First-principles data

Al₃InP₃Sb in Pm, No. 6; DFT (r2SCAN); Al–neighbour distance averaged over the 4 closest atoms 2.466 Å
AlGaIn₁₀P₁₂ in Cm, No. 8; hybrid DFT (HSE06); Al–neighbour distance averaged over the 4 closest atoms 2.416 Å; Ga–neighbour distance averaged over the 4 closest atoms 2.422 Å
AlAs₆Ga₆InSb₂ in Pm, No. 6; DFT (r2SCAN); Al–neighbour distance averaged over the 4 closest atoms 2.521 Å; In–neighbour distance averaged over the 4 closest atoms 2.656 Å
AlAs₃Cd₃Ga₂Se₃ in Cm, No. 8; DFT (r2SCAN); Al–neighbour distance averaged over the 4 closest atoms 2.470 Å; Ga–neighbour distance averaged over the 4 closest atoms 2.481 Å
In2AlGa3P4As2 in C2; hybrid DFT (HSE06); Al–neighbour distance averaged over the 4 closest atoms 2.394 Å; Ga–neighbour distance averaged over the 4 closest atoms 2.417 Å
In6AlGa3P10 in Pm; DFT (PBEsol); Al–neighbour distance averaged over the 4 closest atoms 2.413 Å; Ga–neighbour distance averaged over the 4 closest atoms 2.413 Å